Calculated properties

DFT (r2SCAN) run on Cs3RbLi2P2 (space group Pm), +3% uniaxial strain along [100] finished: distance from cesium to the furthest atom in its first coordination sphere = 4.457 Å, mean lateral strain ε_lat = -1.171 %
DFT-PBEsol run on La₄Au₂O (space group I4/mmm) finished: ρ_calc = 8.800 g/cm^3, ⟨dNN⟩ = 2.652 Å, lattice parameter a = 4.905 Å, c lattice constant = 15.14 Å, average Au-site bond length (5 nearest neighbors) = 3.086 Å
DFT-PBEsol run on double perovskite Ba₂HoSbO₆ (remark: not the ground state) finished: min. optical phonon freq. at Γ (imag. as negative) = -70.17 cm-1
hybrid DFT (HSE06) run on ScSbTi₄O₁₁ (space group Cm) (remark: doubtful: the cell and its end members may not have kept one structure) finished: E_mix (ref. Sc₂Ti₄O₁₁ and Sb₂Ti₄O₁₁, both C2/m) = 14.97 meV per atom
DFT-PBEsol run on MgTe (space group R3m), (0001) biaxial strain, ε = -1% (remark: without LO-TO splitting) finished: highest Γ-point phonon frequency = 274 cm-1
DFT (r2SCAN) run on KCaBi (space group P4/nmm) finished: average volume per atom = 40.9 Å3/atom
r²SCAN+D3(BJ) run on H₂InBr₅ (space group P1) finished: ρ_calc = 3.754 g/cm^3, ⟨dNN⟩ = 1.920 Å, lattice parameter a = 5.430 Å, unit cell dimension b = 6.902 Å, c lattice constant = 7.089 Å, avg. 1NN shell distance (Br site) = 2.042 Å
DFT-PBEsol run on Si4C3Ge (space group I-42m), -0.5% uniaxial strain along [110] finished: E_strain = 0.297 meV per atom, stress along the uniaxial loading direction (positive for tension) = -1.524 GPa
DFT-PBEsol run on Zr₂Ta₂Au (space group I4/mmm) finished: intrinsic resistivity at 300 K = 37.6 micro-ohm cm
DFT (LDA) run on HfTa₂ (space group P6̄m2) finished: density of states within about 0.2 eV of the Fermi energy = 1.173 states/eV per atom, ⟨vF⟩ = 3.528 10⁵ m/s
optB88-vdW+U run on ordered BeZn₁.₅Cd₀.₅SeTe₂ (space group C2), ε_[100] = -2%, uniaxial finished: theoretical band gap = 1.27 eV
DFT (r2SCAN) run on CdB₂GeO₆ (space group R3̄) (remark: doubtful) finished: harmonic mean of the directional hole effective masses = 1.665 m0